Calculated properties

r2SCAN+rVV10 gives PdPtBr4 (P4_2/m) a total magnetic moment per atom of 0.0 μB/atom.

DFT-r2SCAN predicts that LiCrMnGe (F-43m) has a total magnetic moment per atom of 0.0 μB/atom.

r2SCAN+U gives BaNd2NiO5 (Immm) (remark: 4f moments left out) a total magnetic moment per atom of 0.0 μB/atom.

r2SCAN+rVV10 gives Mg3PoSe2 (I-4m2) a total magnetic moment per atom of 0.0 μB/atom.

DFT-r2SCAN gives Pd2InGa (P6_3/mmc) a total magnetic moment per atom of 0.0 μB/atom.

r2SCAN+rVV10 gives TlAuI4 (C2/c) a total magnetic moment per atom of 0.0 μB/atom.

DFT-r2SCAN gives EuGdAs (I4/mmm) a total magnetic moment per atom of 5.1 μB/atom.

r2SCAN+rVV10 predicts that CsIF (I4/mmm) has a total magnetic moment per atom of 0.0 μB/atom.

DFT-HSE06 predicts that K3CoO2(O2) (Pmma) has a total magnetic moment per atom of 0.2 μB/atom.

DFT-PBE gives NiCrO4 (Cmcm) a total magnetic moment per atom of 0.0 μB/atom.

r2SCAN+rVV10 gives KNi2O4 (R-3m) (remark: the magnetic order is undecided) a total magnetic moment per atom of 0.0 μB/atom.

DFT-r2SCAN gives Rb4LiTlO4 (I222) a total magnetic moment per atom of 0.0 μB/atom.

DFT-r2SCAN gives Y2Ir3Si5 (Ibam) a total magnetic moment per atom of 0.0 μB/atom.

r2SCAN+rVV10 predicts that thallium fluoride (I-43d) has a total magnetic moment per atom of 0.0 μB/atom.

DFT-r2SCAN predicts that LiGeTaO5 (Cc) has a total magnetic moment per atom of 0.0 μB/atom.

r2SCAN+rVV10 predicts that Li2ZnGeS4 (Pc) has a total magnetic moment per atom of 0.0 μB/atom.

DFT-r2SCAN gives ZrPdP (Pnma) a total magnetic moment per atom of 0.0 μB/atom.

r2SCANh gives potassium hexafluoropalladate(IV) (P-3m1) a total magnetic moment per atom of 0.0 μB/atom.

DFT-PBE predicts that magnesium fluoride (Pnma) has a total magnetic moment per atom of 0.0 μB/atom.

DFT-PBE predicts that Cs2TlFeF6 (Fm-3m) has a total magnetic moment per atom of 0.0 μB/atom.

r2SCAN+D4 gives vanadium oxydibromide (Imm2) a total magnetic moment per atom of 0.0 μB/atom.

PBE+U predicts that SrCoF6 (R-3m) has a total magnetic moment per atom of 0.0 μB/atom.

DFT-r2SCAN predicts that NaCrOF2 (Pnma) has a total magnetic moment per atom of 0.0 μB/atom.

vdW-DF3-opt2 predicts that Rb3Sn2HO3 (P-3m1) has a total magnetic moment per atom of 0.0 μB/atom.